Relaxed structures from a DFT study of these cases:
- an O vacancy near the interface of amorphous Al2O3 on amorphous InGa3Zn2O8
- an O vacancy with added H near the interface of amorphous Al2O3 on amorphous InGa3Zn2O8

They can include metastable forms and reference structures, such as a clean host or a free molecule. Learned potentials proposed many of the starting structures, and made any amorphous part.

A periodic cell (Al52Ga30In10O157Zn20, charge +2), relaxed in r2SCAN:
269
Lattice="11 0 0 0 11 0 0 0 25.3497" pbc="T T T"
O 7.885 9.348 0.238
Ga 8.363 4.024 0.338
O 0.317 9.903 0.302
In 2.534 3.89 0.478
Zn 7.578 0.3 0.657
Zn 3.665 0.671 0.747
O 5.597 7.132 0.714
Ga 5.539 5.197 0.998
Ga 3.454 7.321 1.026
Ga 9.61 9.091 0.956
O 5.858 3.189 1.223
O 3.687 5.446 1.211
O 8.997 5.546 1.176
O 1.544 7.742 1.23
In 0.047 6.21 1.32
O 9.006 2.872 1.62
O 3.044 2.282 1.701
Zn 10.942 2.873 1.735
O 3.333 10.066 1.724
O 0.393 1.005 1.799
Zn 1.479 9.691 1.933
O 6.289 0.342 2.144
O 9.012 10.569 2.124
O 0.85 4.447 2.314
O 9.894 7.814 2.354
Ga 6.061 2.074 2.639
O 6.039 5.483 2.817
Zn 8.348 6.412 2.838
O 3.964 7.799 2.79
O 7.268 8 3.041
Ga 10.304 0.369 3.187
Zn 8.725 3.631 3.348
Ga 5.653 7.262 3.335
Ga 3.895 9.831 3.449
In 7.307 10.011 3.441
Ga 2.859 2.003 3.479
O 0.411 9.839 3.618
O 0.973 6.701 3.816
O 7.306 2.413 3.95
O 4.678 2.526 3.886
Zn 4.807 4.563 3.94
Ga 10.756 8.075 3.978
O 2.92 0.326 4.117
Ga 1.301 4.8 4.078
O 10.011 1.873 4.276
O 8.735 5.221 4.343
Zn 2.812 7.12 4.322
O 5.46 9.756 4.4
O 1.776 2.935 4.585
O 3.13 5.204 4.697
O 8.687 10.665 4.913
O 2.985 8.89 5.034
Zn 1.668 10.358 5.132
Ga 8.318 1.495 5.235
O 5.217 7.2 5.157
Ga 5.475 2.425 5.607
O 5.904 4.232 5.649
O 10.063 7.968 5.638
O 0.525 4.703 5.8
Zn 10.682 2.934 5.864
Ga 4.66 8.819 5.972
O 6.661 1.132 6.143
In 7.811 4.954 6.247
Zn 4.81 5.869 6.417
O 8.761 2.835 6.519
In 2.44 3.851 6.527
Zn 10.741 6.297 6.628
In 9.112 9.532 6.674
O 0.615 10.297 6.68
O 4.026 2.403 6.765
O 4.541 10.404 6.998
O 7.086 9.119 7.213
O 0.92 2.509 7.445
O 1.381 7.002 7.434
Ga 6.316 10.772 7.383
O 9.216 5.657 7.55
Zn 1.458 0.645 7.738
O 6.329 5.988 7.659
Ga 0.926 8.719 7.689
O 3.65 5.061 7.751
O 4.247 7.985 7.752
O 8.825 0.2 8.058
O 10.177 8.761 8.355
Ga 4.397 1.848 8.48
In 7.981 2.156 8.481
O 6.065 1.081 8.722
Zn 2.885 6.712 8.706
Ga 3.859 9.713 8.66
In 6.212 7.764 8.798
O 3.088 0.656 8.865
Ga 5.324 4.771 8.886
O 2.056 9.367 8.941
O 6.965 3.888 8.961
Ga 0.249 2.784 9.183
Zn 8.46 5.163 9.243
O 0.203 0.888 9.618
O 9.542 3.271 9.575
O 4.393 3.242 9.687
O 5.458 9.582 9.675
Ga 9.607 7.862 9.794
Ga 9.547 10.976 9.792
O 1.468 3.954 9.892
O 4.819 6.252 9.935
O 7.917 7.131 9.887
Zn 1.815 10.975 10.296
O 8.147 1.01 10.507
Zn 6.266 0.151 10.572
O 10.26 6.376 10.64
Ga 2.957 3.276 10.796
O 2.246 6.87 10.773
O 9.801 9.451 10.886
O 2.86 9.803 11.349
O 2.346 1.688 11.481
In 0.844 5.323 11.455
In 9.044 2.683 11.662
Ga 4.168 6.356 11.654
O 7.989 4.548 11.849
Zn 8.645 6.329 11.779
O 5.198 0.91 11.994
O 3.128 4.694 12.038
Ga 2.128 8.309 11.989
O 10.897 3.501 12.294
Zn 3.549 0.157 12.516
O 5.969 6.531 12.463
O 10.241 1.003 12.595
Ga 9.86 9.119 12.719
Ga 0.983 1.54 12.759
O 8.495 7.845 12.921
Al 6.726 4.964 12.996
O 3.542 7.549 12.974
O 5.528 3.668 13.082
O 0.562 8.253 13.077
Ga 6.06 1.928 13.209
O 7.865 1.901 13.289
O 1.853 0.036 13.526
O 0.295 5.585 13.547
Ga 6.707 8.072 13.474
Zn 3.77 4.077 13.728
O 6.566 9.897 13.657
O 1.535 2.71 14.055
Al 0.188 3.894 14.109
Ga 9.202 0.992 14.214
O 9.69 10.106 14.249
Al 0.588 7.032 14.451
O 7.269 5.376 14.57
Al 3.799 7.529 14.76
O 5.558 1.422 14.985
O 4.246 5.707 15.026
O 9.999 2.698 15.053
O 5.76 7.632 15.06
O 3.296 9.315 15.126
Al 6.478 10.838 15.115
O 2.132 6.865 15.248
Al 1.93 10.501 15.164
O 3.441 3.428 15.558
O 10.331 7.427 15.602
Al 5.982 5.724 15.677
Al 9.901 9.177 15.748
O 8.082 0.406 15.772
Al 1.84 2.651 15.84
O 1.075 4.33 15.798
Al 2.66 5.25 15.875
O 2.225 0.968 16.115
O 0.558 9.83 16.131
Al 4.893 2.632 16.161
O 8.287 8.531 16.199
O 5.723 9.912 16.398
Al 9.376 3.439 16.525
Al 8.869 6.793 16.538
O 5.764 4.132 16.636
O 9.196 5.104 16.743
Al 6.546 8.332 16.693
Al 4.077 9.435 16.708
O 6.952 6.54 17.022
O 4.277 7.746 17.112
O 7.871 2.694 17.163
Al 7.995 0.975 17.454
O 4.372 1.816 17.603
O 2.819 5.367 17.629
O 2.927 10.187 17.705
O 1.627 2.658 17.804
Al 1.153 9.638 17.858
Al 2.734 0.998 17.973
Al 6.821 3.833 18.003
O 10.176 3.292 18.138
Al 3.079 7.048 18.183
O 1.559 7.923 18.152
O 6.566 0.502 18.303
O 9.451 0.702 18.436
Al 1.52 4.396 18.39
O 10.446 9.134 18.446
O 9.149 6.9 18.494
O 6.865 8.567 18.469
O 1.017 0.298 18.647
Al 10.985 1.818 18.639
O 0.284 5.632 18.564
Al 9.591 4.994 18.768
Al 7.324 6.834 18.822
Al 10.959 7.408 18.893
O 7.707 4.927 19.046
Al 5.199 1.591 19.208
O 5.887 3.285 19.438
Al 6.485 10.08 19.406
Al 9.54 10.224 19.488
O 3.494 0.942 19.725
O 3.566 6.848 19.849
O 4.877 9.445 19.848
O 6.039 6.462 20
O 2.067 4.259 20.122
O 0.544 1.968 20.317
O 8.015 10.016 20.317
Al 6.163 4.771 20.55
Al 1.04 0.199 20.551
O 5.958 0.796 20.606
O 9.856 4.816 20.579
O 0.244 7.461 20.65
O 2.102 9.727 20.583
Al 5.034 7.845 20.712
Al 3.746 10.447 20.738
Al 3.069 5.535 20.892
O 10.466 10.477 20.921
Al 1.435 3.066 21.3
O 4.497 4.585 21.399
Al 0.118 5.842 21.52
Al 1.786 8.159 21.577
O 6.402 8.382 21.734
Al 6.858 1.513 21.892
O 3.664 8.242 21.93
O 7.275 4.894 22.004
O 1.872 6.263 21.957
Al 7.673 9.488 21.995
O 8.45 2.359 22.057
Al 8.993 4.306 22.083
O 1.161 0.443 22.324
O 2.797 2.517 22.329
O 0.43 4.004 22.38
O 4.009 10.956 22.487
Al 4.275 3.422 22.727
Al 10.714 10.243 22.703
O 9.827 5.999 22.777
O 9.202 9.069 22.809
O 7.015 10.971 22.84
O 5.792 2.537 22.858
Al 2.615 0.881 23.112
O 0.899 8.851 23.061
Al 6.655 5.774 23.45
O 5.048 6.315 23.385
Al 4.28 7.848 23.518
Al 9.332 7.464 23.609
Al 5.397 10.718 23.608
Al 8.963 1.887 23.714
O 10.145 0.591 23.98
O 9.382 3.688 24.003
Al 0.164 4.026 24.103
O 7.658 7.096 24.08
O 5.42 9.077 24.221
O 4.16 3.501 24.478
O 2.947 7.952 24.648
O 2.223 0.568 24.756
Al 5.821 2.598 24.796
O 6.743 4.59 24.835
Al 1.147 8.383 24.813
O 5.186 0.878 24.902
O 7.624 1.904 24.863
O 1.017 5.228 25.012
O 10.377 7.692 25.016
O 0.639 2.64 25.104
Al 6.664 8.171 25.13
Al 0.535 0.767 25.316

A periodic cell (Al52Ga30In10O157Zn20), relaxed in r2SCAN:
269
Lattice="11 0 0 0 11 0 0 0 25.3497" pbc="T T T"
Ga 8.36 3.944 0.246
O 7.894 9.404 0.189
O 0.298 9.927 0.273
In 2.508 3.923 0.463
O 5.572 7.19 0.585
Zn 7.615 0.361 0.743
Zn 3.619 0.688 0.728
Ga 9.602 9.114 0.926
Ga 5.54 5.246 0.957
Ga 3.467 7.375 0.984
O 3.687 5.494 1.137
O 8.967 5.51 1.107
O 5.829 3.226 1.208
O 1.546 7.755 1.173
In 0.018 6.217 1.284
O 8.98 2.856 1.607
O 3.022 2.309 1.673
Zn 10.92 2.868 1.745
O 3.322 10.061 1.68
O 0.365 0.992 1.793
Zn 1.456 9.741 1.907
O 9.003 10.584 2.109
O 6.283 0.382 2.17
O 0.836 4.458 2.292
O 9.875 7.821 2.309
Ga 6.055 2.123 2.631
Zn 8.309 6.423 2.746
O 6.024 5.548 2.77
O 3.97 7.818 2.76
O 7.251 8.041 2.97
Ga 10.275 0.388 3.209
Zn 8.731 3.685 3.308
Ga 5.652 7.313 3.357
Ga 3.886 9.852 3.409
Ga 2.849 2.044 3.461
In 7.309 10.039 3.458
O 0.397 9.848 3.591
O 0.962 6.73 3.776
O 7.291 2.494 3.941
O 4.663 2.576 3.859
Zn 4.803 4.612 3.908
Ga 10.728 8.088 3.94
O 2.909 0.35 4.059
Ga 1.288 4.827 4.053
O 10.004 1.948 4.246
O 8.725 5.288 4.291
Zn 2.795 7.158 4.296
O 5.45 9.764 4.364
O 1.768 2.971 4.571
O 3.12 5.249 4.662
O 8.733 10.742 4.863
O 2.992 8.924 5.004
Zn 1.662 10.378 5.09
Ga 8.316 1.574 5.22
O 5.225 7.234 5.165
Ga 5.484 2.478 5.576
O 5.899 4.29 5.615
O 10.034 8.015 5.598
O 0.514 4.752 5.778
Zn 10.69 2.97 5.854
Ga 4.67 8.875 5.954
O 6.658 1.159 6.089
In 7.816 5.041 6.208
Zn 4.815 5.88 6.411
O 8.752 2.915 6.518
In 2.44 3.919 6.52
Zn 10.752 6.369 6.568
In 9.108 9.596 6.646
O 4.019 2.45 6.718
O 0.634 10.346 6.657
O 4.548 10.471 6.969
O 7.06 9.171 7.122
O 0.927 2.552 7.431
O 1.376 7.064 7.412
Ga 6.332 10.838 7.385
O 9.204 5.809 7.513
O 6.335 6.029 7.646
Zn 1.524 0.703 7.655
O 4.234 8.054 7.735
Ga 0.932 8.782 7.688
O 3.661 5.112 7.769
O 8.766 0.244 8.084
O 10.18 8.854 8.337
Ga 4.408 1.919 8.43
In 7.996 2.234 8.5
Ga 3.863 9.797 8.635
O 6.087 1.178 8.7
Zn 2.901 6.763 8.655
In 6.183 7.854 8.726
O 3.097 0.725 8.843
Ga 5.416 4.842 8.928
O 2.071 9.402 8.954
O 7.085 4.007 9.077
Ga 0.294 2.73 9.189
Zn 8.774 5.068 9.194
O 0.214 0.876 9.643
O 9.612 3.262 9.638
O 5.464 9.711 9.624
O 4.445 3.286 9.661
Ga 9.542 7.966 9.749
Ga 9.534 0.012 9.802
O 1.49 3.902 9.963
O 4.901 6.325 9.969
O 7.79 7.533 9.968
Zn 1.849 10.994 10.276
O 10.022 6.311 10.444
Zn 6.278 0.25 10.567
O 8.166 1.06 10.594
O 2.264 6.876 10.693
Ga 3.03 3.259 10.81
O 9.836 9.487 10.908
In 0.729 5.431 11.208
O 2.956 9.846 11.332
O 2.415 1.653 11.511
Zn 8.203 6.409 11.509
Ga 4.191 6.322 11.664
In 9.025 2.693 11.774
Ga 2.18 8.337 11.881
O 3.394 4.622 12.023
O 7.913 4.553 11.969
O 5.318 1.027 12.094
O 10.636 3.858 12.395
Zn 3.702 0.134 12.527
O 5.974 6.521 12.56
O 10.335 1.097 12.75
Ga 9.817 9.064 12.707
Ga 1.122 1.354 12.831
O 8.432 7.797 12.928
O 3.524 7.552 12.968
O 0.594 8.305 12.957
Al 6.739 4.986 13.14
O 1.059 5.683 13.307
Ga 6.184 1.925 13.411
O 5.641 3.683 13.531
Ga 6.665 8.113 13.516
O 8.003 1.945 13.56
O 2.01 10.946 13.614
Zn 3.724 3.954 13.765
O 6.471 9.902 13.757
O 1.629 2.74 13.932
Al 0.53 4.114 13.858
Al 0.77 7.09 14.27
O 9.672 10.005 14.284
Ga 9.337 0.911 14.417
O 7.338 5.65 14.681
Al 3.751 7.543 14.763
O 4.134 5.704 14.998
O 5.529 1.37 15.132
O 5.71 7.6 15.129
O 10.272 7.21 15.179
O 3.404 9.286 15.204
Al 2.017 10.426 15.274
Al 6.445 10.791 15.256
O 2.105 6.951 15.378
O 10.419 2.175 15.538
O 0.916 4.375 15.642
Al 8.672 6.463 15.624
O 3.29 3.428 15.653
Al 5.774 5.804 15.708
Al 9.912 8.959 15.712
Al 1.573 2.593 15.802
O 8.064 0.263 15.891
Al 2.564 5.242 15.877
O 2.179 0.972 16.124
O 8.279 8.203 16.057
O 0.581 9.624 16.089
Al 4.809 2.658 16.221
O 5.78 4.137 16.505
O 5.77 9.797 16.533
Al 9.606 3.317 16.595
O 8.962 4.965 16.559
Al 6.614 8.222 16.778
Al 4.123 9.322 16.847
O 7.957 2.709 17.011
O 6.827 6.339 17.142
O 4.253 7.621 17.187
Al 7.327 4.359 17.334
Al 7.953 1.025 17.503
O 2.712 5.318 17.632
O 2.855 10.158 17.615
O 4.338 1.885 17.707
O 1.508 2.669 17.787
Al 1.109 9.559 17.855
Al 2.696 0.977 17.964
Al 3.01 6.979 18.229
O 1.505 7.87 18.241
O 10.133 3.339 18.285
O 6.56 0.489 18.401
O 9.453 0.742 18.428
O 10.359 9.048 18.368
Al 1.478 4.363 18.49
O 6.985 8.488 18.504
O 0.976 0.251 18.613
O 0.214 5.572 18.595
Al 10.962 1.805 18.657
Al 7.374 6.774 18.927
O 7.64 4.721 19.044
O 9.128 6.731 19.019
Al 10.873 7.339 18.992
Al 9.568 4.935 19.098
Al 5.194 1.457 19.258
Al 9.579 10.24 19.423
Al 6.457 9.941 19.544
O 4.745 9.3 19.581
O 3.424 0.861 19.715
O 3.565 6.754 19.864
O 6.06 2.838 20.139
O 6.066 6.375 20.063
O 2.062 4.247 20.18
O 0.583 1.941 20.311
O 8.086 10.161 20.273
Al 1.116 0.171 20.522
Al 6.223 4.633 20.547
Al 5.007 7.788 20.617
O 2.129 9.692 20.566
O 5.749 0.393 20.682
O 0.304 7.38 20.712
Al 3.838 10.356 20.735
O 9.917 4.644 20.786
O 10.539 10.416 20.849
Al 3.09 5.501 20.975
Al 1.444 3.02 21.342
O 4.503 4.542 21.419
O 6.401 8.676 21.379
Al 6.673 1.735 21.511
Al 1.808 8.149 21.57
Al 0.187 5.785 21.678
O 3.713 8.325 21.852
Al 7.738 9.61 21.924
O 8.344 2.343 21.963
O 7.277 4.872 22.026
O 1.954 6.287 22.049
Al 8.922 4.168 22.19
O 1.152 0.423 22.305
O 2.82 2.43 22.302
O 0.607 4.027 22.473
O 3.997 10.913 22.523
Al 10.734 10.223 22.646
Al 4.259 3.358 22.709
O 9.21 9.066 22.738
O 7.21 0.14 22.842
O 9.879 6.016 22.848
O 5.731 2.414 22.865
O 0.913 8.85 23.043
Al 2.605 0.822 23.111
O 5.103 6.466 23.189
Al 6.647 5.799 23.421
Al 8.574 1.435 23.499
Al 4.307 7.965 23.463
Al 5.478 10.86 23.539
Al 9.343 7.485 23.584
O 10.054 0.516 23.89
O 9.333 3.692 23.938
O 7.649 7.149 23.999
Al 0.092 3.989 24.128
O 5.533 9.167 24.057
O 4.138 3.521 24.449
O 2.985 8.051 24.608
O 2.169 0.575 24.75
Al 5.777 2.606 24.804
O 6.698 4.62 24.798
Al 1.151 8.415 24.796
O 5.166 0.887 24.921
O 7.583 1.935 24.881
O 0.972 5.207 25.013
O 10.366 7.733 24.999
O 0.576 2.619 25.119
Al 6.681 8.236 25.058
Al 0.467 0.781 25.287

A periodic cell (Al52Ga30HIn10O157Zn20, charge +3), relaxed in r2SCAN:
270
Lattice="11 0 0 0 11 0 0 0 25.3497" pbc="T T T"
O 7.898 9.367 0.248
O 0.33 9.919 0.326
Ga 8.364 4.035 0.36
In 2.544 3.9 0.514
Zn 7.597 0.316 0.684
O 5.587 7.136 0.685
Zn 3.678 0.671 0.758
Ga 5.546 5.207 1.017
Ga 3.476 7.336 1.027
Ga 9.622 9.108 0.973
O 5.887 3.205 1.239
O 3.697 5.458 1.231
O 9.013 5.558 1.177
O 1.566 7.757 1.238
In 0.066 6.227 1.344
O 9.013 2.878 1.632
O 3.063 2.281 1.713
O 3.347 10.068 1.735
O 0.409 1.016 1.825
Zn 10.946 2.881 1.759
Zn 1.492 9.697 1.956
O 9.021 10.584 2.141
O 6.292 0.35 2.155
O 0.867 4.45 2.323
O 9.899 7.826 2.364
Ga 6.063 2.08 2.654
O 6.047 5.499 2.83
Zn 8.352 6.423 2.834
O 3.981 7.805 2.799
O 7.267 8.012 3.021
Ga 10.314 0.377 3.205
Zn 8.725 3.629 3.362
Ga 5.664 7.272 3.368
Ga 2.86 2 3.489
Ga 3.906 9.836 3.461
In 7.312 10.018 3.45
O 0.414 9.844 3.634
O 0.965 6.705 3.814
O 4.677 2.533 3.893
Zn 4.803 4.57 3.937
O 7.303 2.418 3.97
Ga 10.753 8.084 3.991
O 2.925 0.325 4.131
Ga 1.306 4.804 4.087
O 10.005 1.88 4.291
O 8.738 5.23 4.339
Zn 2.806 7.128 4.307
O 5.469 9.758 4.416
O 1.78 2.939 4.592
O 3.132 5.218 4.705
O 8.68 10.67 4.931
O 2.992 8.886 5.04
Zn 1.676 10.351 5.147
O 5.247 7.205 5.185
Ga 8.313 1.499 5.254
Ga 5.472 2.43 5.612
O 10.051 7.97 5.646
O 5.894 4.238 5.652
O 0.521 4.706 5.804
Zn 10.67 2.945 5.868
Ga 4.663 8.82 5.984
O 6.657 1.142 6.168
In 7.8 4.966 6.227
Zn 4.796 5.863 6.42
O 8.75 2.846 6.536
In 2.431 3.846 6.531
Zn 10.729 6.297 6.621
In 9.091 9.526 6.682
O 0.606 10.294 6.686
O 4.019 2.402 6.765
O 4.536 10.402 7.014
O 7.067 9.108 7.227
O 0.9 2.507 7.444
O 1.352 7.007 7.446
Ga 6.314 10.77 7.393
O 9.194 5.676 7.54
Zn 1.445 0.649 7.726
O 6.314 5.972 7.676
Ga 0.906 8.724 7.703
O 3.631 5.061 7.756
O 4.229 7.981 7.761
O 8.78 0.195 8.069
O 10.157 8.78 8.376
Ga 4.382 1.833 8.474
In 7.951 2.157 8.489
O 6.045 1.07 8.74
Zn 2.864 6.715 8.69
Ga 3.841 9.71 8.668
In 6.182 7.756 8.804
O 3.062 0.654 8.864
Ga 5.298 4.764 8.889
O 6.935 3.876 9.012
O 2.042 9.356 8.96
Ga 0.206 2.774 9.169
Zn 8.419 5.159 9.205
O 0.166 0.883 9.618
O 9.51 3.274 9.591
O 4.365 3.232 9.677
O 5.43 9.565 9.7
Ga 9.579 7.853 9.793
Ga 9.515 10.962 9.796
O 1.414 3.952 9.885
O 7.888 7.117 9.897
O 4.804 6.237 9.954
Zn 1.782 10.983 10.288
O 8.126 1.002 10.531
Zn 6.248 0.136 10.577
O 10.222 6.378 10.666
Ga 2.915 3.278 10.755
O 2.225 6.873 10.767
O 9.741 9.435 10.901
In 0.813 5.322 11.447
O 2.819 9.83 11.364
O 2.329 1.698 11.482
Ga 4.088 6.345 11.644
In 9.026 2.665 11.671
Zn 8.566 6.307 11.744
O 7.931 4.516 11.892
O 5.202 0.876 12.023
O 3.074 4.685 12.017
Ga 2.098 8.322 11.966
O 10.859 3.507 12.337
Zn 3.534 0.164 12.524
O 5.915 6.514 12.486
O 10.244 1.004 12.601
Ga 9.825 9.081 12.722
Ga 0.979 1.556 12.769
Al 6.563 4.902 12.891
O 3.512 7.564 12.962
O 8.462 7.793 12.956
O 5.402 3.604 13.082
O 0.547 8.262 13.065
Ga 6.058 1.897 13.236
O 7.867 1.932 13.349
O 0.338 5.6 13.541
Ga 6.676 8.088 13.463
O 1.861 0.077 13.572
Zn 3.557 3.837 13.671
O 6.56 9.9 13.68
O 1.625 2.773 14.019
Al 0.205 3.92 14.121
Ga 9.225 0.978 14.225
O 9.689 10.092 14.239
Al 0.616 7.051 14.434
O 7.091 5.235 14.544
Al 3.778 7.528 14.735
O 5.562 1.418 15.027
H 7.973 5.048 14.996
O 4.217 5.716 15.023
O 10.106 2.602 15.096
O 5.779 7.603 15.064
O 3.318 9.314 15.147
Al 6.488 10.834 15.146
Al 1.956 10.517 15.202
O 2.134 6.887 15.269
O 3.433 3.438 15.609
O 10.412 7.471 15.622
Al 9.929 9.2 15.749
O 8.101 0.383 15.787
O 1.07 4.342 15.79
Al 5.858 5.748 15.752
Al 1.824 2.667 15.863
Al 2.659 5.261 15.873
O 9.106 5.095 16.035
O 2.238 0.995 16.144
Al 4.883 2.635 16.192
O 8.331 8.501 16.195
O 0.567 9.867 16.162
O 5.755 9.884 16.424
Al 9.388 3.463 16.471
Al 8.979 6.786 16.511
O 5.743 4.144 16.689
Al 6.6 8.313 16.695
Al 4.105 9.409 16.73
O 6.988 6.503 16.989
O 7.877 2.711 17.116
O 4.326 7.726 17.151
Al 8.014 0.993 17.45
O 4.377 1.83 17.649
O 2.844 5.374 17.634
O 2.937 10.18 17.701
O 1.6 2.687 17.828
Al 1.165 9.639 17.885
Al 2.749 0.985 17.998
Al 6.833 3.808 18.027
O 10.128 3.373 18.101
Al 3.115 7.043 18.212
O 1.588 7.914 18.174
O 6.592 0.503 18.309
O 9.476 0.741 18.434
O 9.233 6.779 18.377
Al 1.606 4.403 18.452
O 6.933 8.519 18.476
O 10.461 9.116 18.486
Al 10.991 1.869 18.625
O 0.321 5.586 18.626
O 1.026 0.321 18.652
Al 7.365 6.77 18.782
Al 0.005 7.389 18.91
O 7.825 4.895 18.959
Al 9.665 4.936 18.973
Al 5.209 1.577 19.246
Al 6.518 10.056 19.392
O 5.927 3.29 19.482
Al 9.567 10.253 19.493
O 3.504 0.907 19.75
O 4.903 9.428 19.819
O 3.614 6.826 19.875
O 6.09 6.402 19.975
O 2.119 4.266 20.173
O 0.545 2.017 20.311
O 8.042 10.03 20.31
Al 1.057 0.23 20.548
O 5.986 0.794 20.622
Al 6.119 4.748 20.628
O 2.086 9.723 20.569
O 9.883 4.781 20.705
O 0.243 7.425 20.674
Al 5.082 7.827 20.698
Al 3.755 10.383 20.763
O 10.48 10.515 20.929
Al 3.09 5.555 20.956
Al 1.464 3.062 21.337
O 4.494 4.572 21.446
Al 0.157 5.841 21.626
Al 1.788 8.184 21.595
O 6.45 8.371 21.695
Al 6.877 1.514 21.909
O 3.693 8.311 21.905
O 7.271 4.906 22.035
O 1.909 6.316 22.007
Al 7.698 9.496 21.991
O 8.459 2.372 22.086
Al 8.97 4.306 22.181
O 1.181 0.471 22.315
O 2.825 2.5 22.348
O 0.531 4.049 22.435
O 4.029 10.951 22.496
Al 10.728 10.267 22.71
Al 4.284 3.402 22.768
O 9.836 6.005 22.84
O 9.222 9.08 22.81
O 7.04 10.972 22.849
O 5.81 2.537 22.875
Al 2.636 0.869 23.123
O 0.914 8.882 23.071
O 5.047 6.355 23.319
Al 6.646 5.807 23.473
Al 4.284 7.886 23.507
Al 9.336 7.488 23.639
Al 5.419 10.736 23.619
Al 8.977 1.882 23.738
O 10.169 0.598 23.991
O 9.405 3.689 24.014
Al 0.19 4.034 24.143
O 7.658 7.123 24.092
O 5.441 9.091 24.211
O 4.178 3.512 24.509
O 2.958 7.974 24.645
O 2.234 0.563 24.765
Al 5.838 2.606 24.82
O 6.749 4.611 24.844
Al 1.16 8.406 24.83
O 5.198 0.89 24.914
O 7.639 1.916 24.881
O 1.033 5.242 25.044
O 10.392 7.717 25.034
O 0.653 2.643 25.131
Al 6.671 8.197 25.147
Al 0.555 0.774 25.341
